First-principles data

According to r2SCAN, a Ga atom (bonded to 5 O; 3.50 Å from the defect) at an O vacancy (charge 0; the missing O was bonded to 1 In, 1 Ga and 2 Zn; nearest metals In at 1.5 Å, Ga at 1.8 Å, Zn at 2.2 Å, Zn at 2.7 Å and Ga at 3.5 Å) in InGaZnO4 (amorphous, quench rate = 3 K/ps) (remark: such values missed their lab check; a learned potential made the glass; includes a lasting rearrangement of the glass) has a C_Q(⁷¹Ga) of -10.9 MHz and an EFG tensor asymmetry of 0.42.